First-principles data

r2SCAN predicts that Pd6PtSi (space group R-3) has a color coordinate L* of 81, an a* value of 1, a b* (CIELAB color) of 8 and a chroma (C*ab) of 8. HSE06 gives Cs6AmS4 (space group P63mc) a calculated smallest valence-to-conduction band separation at the same k-point of 1.19 eV. r2SCAN gives Ta3Mn2 (space group P4/mmm) a shear modulus G of 112 GPa, a modulus of elasticity in tension of 291 GPa, a Poisson ratio of 0.30, a mass per unit volume of 14.5 g/cm^3, a bulk modulus under hydrostatic loading of 241 GPa and an elastic anisotropy (universal index) of 0.25. r2SCAN+rVV10 predicts that K3Na2I5 (space group Immm) has an E_hull of 13 meV per atom, a cohesive energy of 2.82 eV/atom, a mass per unit volume of 3.40 g/cm^3 and a ΔHf (incl. SOC) of -1.577 eV/atom. r2SCAN predicts that AuRh2S4 (space group Fd-3m) has a Vzz(Au) of 0.00 ×10²¹ V/m², a Vzz(Rh) of -3.96 ×10²¹ V/m², a quadrupole asymmetry parameter for rhodium of 0.00, a Vzz(S) of 2.65 ×10²¹ V/m², a quadrupole asymmetry parameter for sulfur of 0.00 and a S quadrupolar coupling constant CQ (absolute value) of 4.44 MHz. r2SCAN+rVV10 predicts that Cs4ScPu3S8 (space group R-3m) has an effective mass of electrons of 9.40 m_e. r2SCAN+rVV10 predicts that Ca2IrAl (space group R3m) (remark: metallic, and in good metals electrons carry most of the heat) has a bulk modulus divided by modulus of rigidity of 2.96, a longitudinal wave velocity of 3.38 km s⁻¹, a sound velocity vT (shear mode) of 1.63 km s⁻¹, an average speed of sound of 1.83 km s⁻¹, a θD of 179 K and a κL,min of 0.40 W/mK. r2SCAN predicts that PdCuZnIn (space group F-43m) has a mean atomic volume of 15.2 A^3/atom.